Computed values

- amorphous SiO2 with 2.1 OSiMe3 and 2.1 OH per nm², etch step (*O)3Si(OSi(CH3)3) + H2O(g) → (*O)3Si(OH) + Si(CH3)3(OH)(g) (H2O replacing OSi(CH3)3), at the Si that starts bonded to O at 1.59, O at 1.61, O at 1.65 and O at 1.65 Å, whose 1.59 Å bond breaks, 1.45 nm² cell: transition-state theory on HSE06-D3(BJ)//r²SCAN+rVV10 (remark: r2SCAN+rVV10 missed its lab check on barriers; one patch of a glass that a learned potential made; one site of one small amorphous model) base-10 logarithm of the reaction rate in s⁻¹ per unoccupied site, starting from the gaseous reactant at 1 Torr and 25 °C -13.8, base-10 logarithm of the reaction rate in s⁻¹ per unoccupied site, starting from the gaseous reactant at 1 Torr and 250 °C -7.1, base-10 logarithm of the reaction rate in s⁻¹ per unoccupied site, starting from the gaseous reactant at 1 Torr and 600 °C -3.4, log₁₀[k(25 °C)/s⁻¹] for reaction from the adsorbed complex -8.4, log₁₀[k(250 °C)/s⁻¹] for reaction from the adsorbed complex 0.1, log₁₀[k(600 °C)/s⁻¹] for reaction from the adsorbed complex 4.6
- F/Si(111), reaction H(g) + F* → HF(g) (abstraction by a radical) at a surface Si atom, 1.15 nm² cell: transition-state theory on r²SCAN+rVV10 (remark: this method missed its lab check on barriers) log₁₀ of the rate of crossing the barrier from the gas, per free site, in s⁻¹, at p = 1 Torr and T = 400 °C 0.9, log₁₀ of the rate of crossing the barrier from the gas, per free site, in s⁻¹, at p = 1 Torr and T = 600 °C 2.4, log₁₀ of the rate of crossing the barrier from the gas, per free site, in s⁻¹, at p = 1 Torr and T = 800 °C 3.3, log₁₀ of the rate of crossing the barrier from the gas, per free site, in s⁻¹, at p = 1 Torr and T = 1000 °C 4.0
- (0001)-oriented β-Si3N4 covered by NH2 and NH species at respective areal densities of 6.0 and 6.0 per nm², etch step (*N)2(*NH)Sn(NH2) + HF(g) → (*N)2(*NH)SnF + NH3(g) (HF replacing NH2; Sn in place of the reacting Si atom), 1.50 nm² cell: transition-state theory on HSE06-D3(BJ)//r²SCAN+rVV10 (remark: r2SCAN+rVV10 missed its lab check on barriers) base-10 logarithm of the reaction rate in s⁻¹ per unoccupied site, starting from the gaseous reactant at 1 Torr and 600 °C 4.9, log₁₀[k(25 °C)/s⁻¹] for reaction from the adsorbed complex 6.3, log₁₀[k(250 °C)/s⁻¹] for reaction from the adsorbed complex 9.0, log₁₀[k(600 °C)/s⁻¹] for reaction from the adsorbed complex 10.4
- (100)-oriented Si0.5Ge0.5 with a 2×1 surface whose dimer atoms each carry one F, etch step F2(g) → F (on a further Ge and a further Ge) + F (on the site's neighbour Ge), with the surface's Ge-Ge parted (the first reaction of F2 near the Si-Ge back bond of (*Ge)(*GeF)(*Si)SiF), near the site: one Ge that starts bonded to Si at 2.39, Ge at 2.44, Ge at 2.44 and Ge at 2.45 Å, 1.22 nm² cell: transition-state theory on HSE06-D3(BJ)//r²SCAN+rVV10 (remark: r2SCAN+rVV10 missed its lab check on barriers; another bond may react more easily; one random arrangement of the alloy) base-10 logarithm of the reaction rate in s⁻¹ per unoccupied site, starting from the gaseous reactant at 1 Torr and 25 °C 1.6, base-10 logarithm of the reaction rate in s⁻¹ per unoccupied site, starting from the gaseous reactant at 1 Torr and 250 °C 2.3, base-10 logarithm of the reaction rate in s⁻¹ per unoccupied site, starting from the gaseous reactant at 1 Torr and 600 °C 2.8
- otherwise adsorbate-free InN(11-20) surface, reaction H2(g) + C2H5* → H* + C2H6(g) (exchange with a surface group; the molecule's H atom bonds to the surface group's C atom, and the rest of the molecule stays on the surface) at a surface In atom, a neighbouring N bears H, 1.40 nm² cell: transition-state theory on r²SCAN+rVV10 (remark: not checked against measurements) log₁₀ of the rate of crossing the barrier from the gas, per free site, in s⁻¹, at p = 1 Torr and T = 400 °C -6.3, log₁₀ of the rate of crossing the barrier from the gas, per free site, in s⁻¹, at p = 1 Torr and T = 550 °C -4.5, log₁₀ of the rate of crossing the barrier from the gas, per free site, in s⁻¹, at p = 1 Torr and T = 700 °C -3.3
- (0001)-oriented 4H-SiC in which every outermost silicon atom carries one hydrogen atom, etch step (*C)3Si• + CF4(g) → (*C)3SiF + CF3(g) (the dangling bond taking F from CF4), 0.98 nm² cell: transition-state theory on rev-vdW-DF2//r²SCAN+rVV10 (remark: r2SCAN+rVV10 missed its lab check on barriers; on the hexagonally stacked one of this polytype's two terraces; semilocal DFT tends to lower or remove radicals' barriers) base-10 logarithm of the reaction rate in s⁻¹ per unoccupied site, starting from the gaseous reactant at 1 Torr and 25 °C -9.3, base-10 logarithm of the reaction rate in s⁻¹ per unoccupied site, starting from the gaseous reactant at 1 Torr and 250 °C -3.9, base-10 logarithm of the reaction rate in s⁻¹ per unoccupied site, starting from the gaseous reactant at 1 Torr and 600 °C -0.7, log₁₀[k(25 °C)/s⁻¹] for reaction from the adsorbed complex -1.2
- hydroxylated α-Al2O3(0001) surface with 15.3 nm⁻² of bridging OH, reaction O-SiH(NMe2)2* + H2O → O-SiH(NMe2)(OH)* + HNMe2 (co-reactant's ligand exchange; following O-H* + SiH(NMe2)3 → O-SiH(NMe2)2* + HNMe2; the grafted Si is bonded to one O of the surface), 1.37 nm² cell: transition-state theory on HSE06-D3(BJ)//r²SCAN+rVV10 (remark: r2SCAN+rVV10 missed its lab check on barriers; a higher saddle may lie on the way) base-10 logarithm of the forward reaction rate (s⁻¹ per vacant site) for the gaseous reactant at 1 Torr and 100 °C -16.9, base-10 logarithm of the forward reaction rate (s⁻¹ per vacant site) for the gaseous reactant at 1 Torr and 200 °C -12.9, base-10 logarithm of the forward reaction rate (s⁻¹ per vacant site) for the gaseous reactant at 1 Torr and 300 °C -10.3, base-10 logarithm of the forward reaction rate (s⁻¹ per vacant site) for the gaseous reactant at 1 Torr and 400 °C -8.5, log10(kf/s⁻¹) at 100 °C starting from the adsorbed pre-reaction complex -14.6, log10(kf/s⁻¹) at 200 °C starting from the adsorbed pre-reaction complex -9.0
- otherwise adsorbate-free InSb(110) surface, reaction PH3(g) + CH3* → PH2* + CH4(g) (exchange with a surface group; the molecule's H atom bonds to the surface group's C atom, and the rest of the molecule stays on the surface) at a surface In atom, a neighbouring Sb bears H, 1.80 nm² cell: transition-state theory on RPBE//r²SCAN+rVV10 (remark: not checked against measurements) log₁₀ of the rate of crossing the barrier from the gas, per free site, in s⁻¹, at p = 1 Torr and T = 300 °C -7.8, log₁₀ of the rate of crossing the barrier from the gas, per free site, in s⁻¹, at p = 1 Torr and T = 400 °C -6.4, log₁₀ of the rate of crossing the barrier from the gas, per free site, in s⁻¹, at p = 1 Torr and T = 500 °C -5.3
- H/Ge(110), reaction GaCH3(g) + H* → GaH(CH3)* (insertion in a surface bond) at a surface Ge atom, 1.36 nm² cell: transition-state theory on HSE06-D3(BJ)//r²SCAN+rVV10 (remark: not checked against measurements) log₁₀ of the rate of crossing the barrier from the gas, per free site, in s⁻¹, at p = 1 Torr and T = 300 °C 1.0, log₁₀ of the rate of crossing the barrier from the gas, per free site, in s⁻¹, at p = 1 Torr and T = 400 °C 1.2, log₁₀ of the rate of crossing the barrier from the gas, per free site, in s⁻¹, at p = 1 Torr and T = 500 °C 1.4, lg(k/s⁻¹), adsorbed state → TS, at 300 °C 7.1, lg(k/s⁻¹), adsorbed state → TS, at 400 °C 7.9, lg(k/s⁻¹), adsorbed state → TS, at 500 °C 8.5
- pristine SrO-terminated (001) facet of SrTiO3 in its tetragonal phase, etch step CCl4(g) → CCl3 (on 1 Sr) + Cl (on 2 Sr), where the CCl3 is held only through its Cl, with no bond from its C to the surface (CCl4 breaking its C-Cl bond), 1.21 nm² cell: transition-state theory on r²SCAN+rVV10 (remark: not checked against measurements; a structure isn't fully relaxed; the path was followed in a higher electronic state) log10 of the rate per vacant site in s⁻¹ for barrier crossing from the gas phase, 1 Torr and 250 °C -1.8, log10 of the rate per vacant site in s⁻¹ for barrier crossing from the gas phase, 1 Torr and 600 °C 0.1, log10 of the rate coefficient in s⁻¹ for crossing the activation barrier from the adsorbed state, 25 °C -5.5, log10 of the rate coefficient in s⁻¹ for crossing the activation barrier from the adsorbed state, 250 °C 2.7, log10 of the rate coefficient in s⁻¹ for crossing the activation barrier from the adsorbed state, 600 °C 7.0
- bare α-MoO3(010), ligand transfer O* + WOF4 → O-WOF3* + F*, which hands F to a top Mo atom (originally bonded to 6 O), 1.29 nm² cell: transition-state theory on ωB97M-V//r²SCAN+rVV10 (remark: not checked against measurements; a higher saddle may lie on the way; a lower path may exist; the slab may be too thin) log10 of the rate per vacant site in s⁻¹ for barrier crossing from the gas phase, 1 Torr and 150 °C -8.2, log10 of the rate per vacant site in s⁻¹ for barrier crossing from the gas phase, 1 Torr and 250 °C -6.6, log10 of the rate per vacant site in s⁻¹ for barrier crossing from the gas phase, 1 Torr and 350 °C -5.5, log10 of the rate coefficient in s⁻¹ for crossing the activation barrier from the adsorbed state, 150 °C -2.9, log10 of the rate coefficient in s⁻¹ for crossing the activation barrier from the adsorbed state, 250 °C 0.0, log10 of the rate coefficient in s⁻¹ for crossing the activation barrier from the adsorbed state, 350 °C 1.9
- Ge(001)-(2×1):H surface, apart from the reacting sites, reaction SiHCl3(g) → SiCl3* + H* (dissociative adsorption; SiCl3 goes to the Sn atom and H to the Ge atom) at the two atoms of one dimer (bare Ge and bare Sn), 2.56 nm² cell: transition-state theory on RPBE//r²SCAN+rVV10 (remark: r2SCAN+rVV10 missed its lab check on barriers) log₁₀ of the rate of crossing the barrier from the gas, per free site, in s⁻¹, at p = 1 Torr and T = 300 °C -8.3, log₁₀ of the rate of crossing the barrier from the gas, per free site, in s⁻¹, at p = 1 Torr and T = 400 °C -6.9, log₁₀ of the rate of crossing the barrier from the gas, per free site, in s⁻¹, at p = 1 Torr and T = 500 °C -5.8